Calculated properties

## InNi₄U [F4̄3m], Ge_In defect, 1 out of 4
GGA-PBEsol results
remark: doubtful
spin polarisation near the Fermi level: 33.03 %
net spin moment of the cell: 2.303 μB

## ZrHfCTe [P3̄m1], Ta_Hf defect, 1 out of 8
HSE results
density of states within about 0.4 eV of the Fermi level: 0.239 states/eV per atom

## Ge₃BiGaTe₆ [Cm], V_Ge× defect (site 1 of 3), supercell of 33 atoms
rVV10 results
mean outward shift of the defect site's first shell of neighbours: -0.042 Å
largest shift of a host atom: 0.258 Å

## La6Sc3CoPt5 [C2/m], far pair
PET-MAD-S 1.6 (machine-learned potential) results
interaction energy of the pair (negative for attraction): 0.009 eV

## Co₃TaTi₂ [Imma]
GGA-PBEsol results
volume: 12.9 Å³ per atom

## Y2PtAs2, (11-20) film, about 8 Å thick (on the ordered crystal's own axes), with Ni for the outermost Pt
HSE results
electron affinity: 3.34 eV

## La₃GeN (100) surface [P4/mbm], 7.0 Å thick film
r2SCAN-L results
remark: doubtful: it includes the strain energy of another functional's geometry
surface energy: 0.72 J/m²

## ordered In₀.₆₂₅Ga₀.₃₇₅P₀.₃₇₅As₀.₆₂₅ [Pmm2], V_As× defect (site 4 of 4), supercell of 32 atoms
r²SCAN results
mean outward shift of the defect site's first shell of neighbours: -0.232 Å
largest shift of a host atom: 0.560 Å

## Cs2NiBrCl5 [I4mm]
LAK results
median energy of the optical transitions: 3.669 eV

## ScLiK₂Cl₆ (100) surface [I4/m], 6.9 Å thick film
HSE results
ionization energy: 7.33 eV

## SrBiAs [Cmcm]
HSE results
computed band gap: 0.00 eV

## ordered Na₀.₈Li₀.₂I [Immm]
HSE results
computed band gap: 4.70 eV

## Hf2TaIr5 [Pbam]
r²SCAN results
volume: 16.1 Å³ per atom

## Sn₂AuLa₅ [Pbam]
r²SCAN results
density of states within about 0.4 eV of the Fermi level: 0.887 states/eV per atom

## rocksalt SnSe, Nb_Sn defect, 6.25% Nb-doped
GGA-PBEsol results
remark: doubtful: the moment doesn't fit the electron count, so bands are partly filled on this k-mesh
computed gap between filled and empty levels: 0.000 eV

## Au₂YMg [Fm3̄m], Ni_Au defect, 1 out of 16
r2SCAN+rVV10 results
density of states within about 0.4 eV of the Fermi level: 0.504 states/eV per atom

## CuAgK₂Te₂ [P6̄m2], Sr_K defect, 1 out of 8
r2SCAN+rVV10 results
remark: doubtful
substitution energy: 0.07 eV

## K2AuI5 [C2/m]
r²SCAN results
formation energy: -1.03 eV per atom

## Cu₈Se (100) surface [I4/mmm], 3.9 Å thick film
GGA-PBEsol results
remark: doubtful: the cells may differ in a second way, such as a distortion that only some of them made, so their differences needn't come from the stated change
work function: 4.21 eV

## SnMgBaAs₂ (100) surface [Cmc2₁], 4.5 Å thick film
r²SCAN results
electron affinity: 1.92 eV

## InZnY₂ (110) surface [P4/mmm], 7.6 Å thick film
PET-MAD-S 1.6 (machine-learned potential) results
surface energy: 1.10 J/m²

## TlAg₂AsS₄ (010) surface [I222], 16.9 Å thick film
HSE results
electron affinity: 3.89 eV

## CrCs₄Se₃S [Cm]
PET-OMat-S (machine-learned potential) results
formation energy: -0.99 eV per atom

## Zn₂IrSr (101̄0) surface [P6₃/mmc], 7.4 Å thick film
HSE results
computed band gap: 0.00 eV

## ordered Bi₂Te₂Se₀.₅S₀.₅ [P2/m]
rev-vdW-DF2 results
formation energy: -0.31 eV per atom

## B2 CoZr [Pm3̄m], Zr_Co× defect, supercell of 32 atoms
r²SCAN results
remark: not the ground state
mean outward shift of the defect site's first shell of neighbours: 0.082 Å
largest shift of a host atom: 0.082 Å

## PtIr₅Mo₂ [Amm2], Nb_Mo defect (site 2 of 2), 1 out of 8
GGA-PBEsol results
density of states within about 0.4 eV of the Fermi level: 0.693 states/eV per atom

## Ca2AgIn5 [I4/mmm], neutral In-on-Ag antisite, 32-atom cell
DFT-LDA results
density of states within about 0.4 eV of the Fermi level: 0.475 states/eV per atom

## Sn₃TiS₈ [P3m1], As_S defect (site 6 of 8), 1 out of 24
optB86b-vdW results
remark: doubtful: the moment doesn't fit the electron count, so bands are partly filled on this k-mesh
net spin moment of the cell: 0.709 μB
largest spin moment on one atom: 0.137 μB

## ZnBeS₂ (010) surface [Cm], 7.2 Å thick film
r2SCAN+D4 results
ionization energy: 6.56 eV

## palmierite-type V₂Sr₃O₈, Na_V defect, 1 out of 4
DD-r2SCANH results
remark: doubtful: the cell's symmetry or starting geometry may have kept it from a lower structure
computed widest gap near the Fermi level: 1.903 eV
computed gap between filled and empty levels: 0.000 eV
experiment: undoped V2Sr3O8 (rhombohedral, R-3m): optical gap 3.85 eV (fundamental absorption boundary, optical absorption)

## GaFe₆Mn [P6̄m2]
PET-OMat-S (machine-learned potential) results
shear modulus (Hill average): 77.98 GPa
Young's modulus (Hill average): 199.8 GPa
elastic constant C11: 261.0 GPa
elastic constant C12: 111.6 GPa
elastic constant C13: 85.69 GPa
elastic constant C33: 279.5 GPa